Computed values

Task: estimate the rSCAN result for a neutral lattice vacancy (site 1 of 2) in 4H-germanium in P63/mmc (32-atom cell).
Answer: calculated gap between the highest occupied and lowest unoccupied levels 0.000 eV

Task: estimate the PBEsol+U result for silicon replacing aluminum in Cu2InAlO4 in P-6m2 (16.7% Si).
Answer: calculated gap between the highest occupied and lowest unoccupied levels 0.000 eV